Computed values

vdW-DF-C09 gives Ag₃Rb₂KO₆ (P2/m, #10) an energy of mixing from RbAgO2 and KAgO2 in the Pmmm structure of 2.554 meV/atom.